## Pt$_{3}$Fe$_{5}$Mn$_{2}$ (P2/m)
optPBE-vdW results
electronic density of states near the Fermi level (within about 0.2 eV): 0.865 states/eV per atom
spin polarization P close to the Fermi level: -28.22 %
largest on-site spin moment: 3.175 μ_B

## Mo6SnPb (Pm-3)
DFT-LDA results
electronic density of states near the Fermi level (within about 0.2 eV): 0.578 states/eV per atom

## GaInLa (P6$_{3}$/mmc), on the lattice of LaHgGa
MVS results
electronic density of states near the Fermi level (within about 0.2 eV): 0.424 states/eV per atom

## SrMgAg5 (I-4m2), +0.5% biaxial strain in the (001) plane
r2SCAN+SOC results
electronic density of states near the Fermi level (within about 0.2 eV): 0.367 states/eV per atom

## Pt2Mo-type Ni$_{2}$V (Immm), +3.6% biaxial strain in the (001) plane
HSE06 hybrid DFT results
electronic density of states near the Fermi level (within about 0.2 eV): 0.667 states/eV per atom
mean magnitude of the group velocity on the Fermi surface: 4.603 10⁵ m/s
energy difference ΔE with respect to the unstrained lattice: 34.93 meV atom⁻¹
mean biaxial stress (tension positive): 13.35 GPa

## Ga$_{2}$Ni$_{4}$FeMn (P4/mmm)
HISS results
remark: doubtful: it relaxed to a cell whose proportions differ from the given one's by over 8%
electronic density of states near the Fermi level (within about 0.2 eV): 0.185 states/eV per atom
spin polarization P close to the Fermi level: 31.57 %
largest on-site spin moment: 4.192 μ_B

## Pt$_{8}$Rh (I4/mmm), -1.5% uniaxial strain along [001]
DFT (PBEsol) results
electronic density of states near the Fermi level (within about 0.2 eV): 1.832 states/eV per atom
energy difference ΔE with respect to the unstrained lattice: 1.681 meV atom⁻¹
uniaxial stress (tension positive): -2.559 GPa

## Sn$_{2}$MnMo$_{3}$C$_{2}$ (P3m1), on the lattice of Mo3MnGa2C2
DFT (PBEsol) results
electronic density of states near the Fermi level (within about 0.2 eV): 0.590 states/eV per atom
spin polarization P close to the Fermi level: -4.88 %
largest on-site spin moment: 0.305 μ_B

## ordered Ta$_{0.75}$Nb$_{0.25}$Ru (I4/mmm)
r2SCAN meta-GGA results
electronic density of states near the Fermi level (within about 0.2 eV): 0.767 states/eV per atom

## Ag$_{6}$Au$_{2}$Mn (P-1)
PBEsol+SOC results
electronic density of states near the Fermi level (within about 0.2 eV): 0.349 states/eV per atom
largest on-site spin moment: 3.952 μ_B
maximum absolute site-resolved orbital moment m$_{orb}$: 0.014 μ_B

## TiZr$_{4}$LuGe$_{4}$ (P4/m)
optB86b-vdW results
electronic density of states near the Fermi level (within about 0.2 eV): 0.958 states/eV per atom

## Ni$_{2}$RuAgC (P4/mmm)
WC results
electronic density of states near the Fermi level (within about 0.2 eV): 1.129 states/eV per atom